DFT results

crystal & space group & case & method & remark & apparent carrier density from the size of the mean Hall coefficient at 295 K [×10²² cm⁻³] & Hall mobility at 295 K per nm of mean free path [cm²/(V s)] \\
\hline
Hf-Ga compound Hf2Ga3 & Fdd2 & after r2SCAN structural relaxation, unit cell with c < a < b & r2SCAN + Boltzmann transport with a constant mean free path & this method missed its lab check & 1.46 & 2.28 \\
CsCl-type RhSc & - & structure optimized with r2SCAN & HSE06 + Boltzmann transport with a constant mean free path & the same calculation in r2SCAN missed its lab check & 3.18 & 0.954 \\
Ca3Cu2Al7 & R-3m & r2SCAN structure & HSE06 + Boltzmann transport with a constant mean free path & the same calculation in r2SCAN missed its lab check & 4.52 & 0.874 \\
YRu4Sn6 & I-42m & r2SCAN structure & HSE06 + Boltzmann transport with a constant mean free path & the same calculation in r2SCAN missed its lab check & 1.00 & 1.53 \\